{"compound": "Zr3Ni2Si4", "space_group": "C2/m", "system": "neutral Zr vacancy (12-fold site), 27-atom cell", "method": "r2SCAN+rVV10", "density of states within about 0.4 eV of the Fermi level [states/eV per atom]": 0.462}
{"compound": "Ti5Ta5W2", "space_group": "C2/m", "system": "Nb substituting for Ta (site 1 of 3), 1 in 15", "method": "DFT-HSE06", "density of states within about 0.4 eV of the Fermi level [states/eV per atom]": 0.919}
{"compound": "BaIn₃Bi₂", "space_group": "C2/m, no. 12", "method": "r2SCAN+SOC", "density of states within about 0.4 eV of the Fermi level [states/eV per atom]": 0.395}
{"compound": "AgGaAl₅", "space_group": "P4/mmm, no. 123", "system": "neutral Ag vacancy defect, 28-atom supercell", "method": "LAK", "density of states within about 0.4 eV of the Fermi level [states/eV per atom]": 0.381}
{"compound": "RhPdNiAl", "space_group": "F4̄3m, no. 216", "method": "DFT (LDA)", "density of states within about 0.4 eV of the Fermi level [states/eV per atom]": 1.272, "spin polarisation near the Fermi level [%]": -25.94, "largest spin moment on one atom [μB]": 0.379}
{"compound": "Ir₂AgPt₃Ni₂Al₈", "space_group": "Amm2, no. 38", "method": "DFT-PBEsol", "density of states within about 0.4 eV of the Fermi level [states/eV per atom]": 0.338, "energy of mixing from IrPt2NiAl4 and IrAg2NiAl4 in the I4mm structure [meV/atom]": 13.67}
{"compound": "Mg₂NiCu₃", "space_group": "R3̄m, no. 166", "system": "neutral Ni on the Cu site, 24-atom supercell", "method": "DFT-HSE06", "density of states within about 0.4 eV of the Fermi level [states/eV per atom]": 0.304}
{"compound": "Hf5Sn3", "space_group": "P63/mcm", "system": "neutral B interstitial, 32-atom cell", "method": "HSEsol", "density of states within about 0.4 eV of the Fermi level [states/eV per atom]": 0.418}
{"compound": "BaSb3", "space_group": "C2/m", "system": "P substituting for Sb (3-fold site), 1 in 24", "method": "optB88-vdW", "density of states within about 0.4 eV of the Fermi level [states/eV per atom]": 0.197}
{"compound": "CaHfCu₄Al₂", "space_group": "P6̄m2, no. 187", "system": "neutral Ca on the Hf site, 32-atom supercell", "method": "r2SCAN+SOC", "density of states within about 0.4 eV of the Fermi level [states/eV per atom]": 0.426}
{"compound": "Cu3PSe4", "space_group": "P-43m", "system": "As substituting for Se, 1 in 16", "method": "DFT-r2SCAN", "density of states within about 0.4 eV of the Fermi level [states/eV per atom]": 0.377}
{"compound": "ordered Hf₀.₅Zr₀.₅N", "space_group": "Pmmn, no. 59", "system": "neutral N vacancy defect, 32-atom supercell", "method": "DFT-r2SCAN", "density of states within about 0.4 eV of the Fermi level [states/eV per atom]": 0.291}